| Compound | Space group | Case | Functional | Remark | Transverse ordinary magnetoresistance Δρ/ρ0 (three-axis mean, B × mean free path = 100 T·nm) [%] | Transverse ordinary magnetoresistance Δρ/ρ0 (three-axis mean, B × mean free path = 1000 T·nm) [%] | Longitudinal orbital magnetoresistance Δρ/ρ at Bℓ = 100 T nm, averaged over three axes [%] | Longitudinal orbital magnetoresistance Δρ/ρ at Bℓ = 1000 T nm, averaged over three axes [%] |
|---|---|---|---|---|---|---|---|---|
| orthorhombic Ni2TaTe2 | No. 62 | crystal structure from r2SCAN, cell edges b, a, c in order of increasing length | r²SCAN + spin-orbit coupling + Boltzmann transport with a constant mean free path | not checked against measurements; without dispersion, so weakly bound layers or chains may lie too far apart | 3.1 | 96 | 0.68 | 13 |
| PbZr2C MAX phase | - | r2SCAN-optimized geometry | PBEsol + Boltzmann transport with a constant mean free path | not checked against measurements | 1.3 | 36 | 0.71 | 11 |
| orthorhombic Rh8Ca3B6 | No. 69 | relaxed using the r2SCAN functional, a the shortest axis and c the longest | r²SCAN + spin-orbit coupling + Boltzmann transport with a constant mean free path | not checked against measurements | 2.1 | 62 | 0.44 | 9.4 |
| hexagonal Nb5Ge3 | - | r2SCAN-optimized geometry | LAK + Boltzmann transport with a constant mean free path | not checked against measurements | 4.8 | 85 | 2.3 | 40 |